DFT results

* a Si dangling bond (backed by two Si and one O) near the interface of HfO2 on Si(001), 0.4 Å into the Si from interface 1, the upper (001) face of Si against HfO2, total charge 0, reaction: Si• + NH3 → Si-NH2 + H: HSE (remark: one path at one site in one model; the bonds that change differ from those named; the released atom ends up bonded, not free; not checked against measurements) E_TS − E(DB⁰) − E(NH₃, gas) 0.88 eV
* As dangling bond with mixed Al/Ga/In back bonds (one of each) near the As-terminated In₀.₅Ga₀.₅As(001)/Al₂O₃ interface, 1.1 Å into the In0.5Ga0.5As from interface 1, the upper As-terminated (001) face of In0.5Ga0.5As against Al2O3, total charge 0, reaction: among the atoms of As• + NH3, a step that breaks As-As and N-H and forms As-H and As-N: HSE (remark: one path at one site in one model; a more direct path may be much lower; an end point may not be fully relaxed; not checked against measurements) E_TS − E(DB⁰) − E(NH₃, gas) 1.00 eV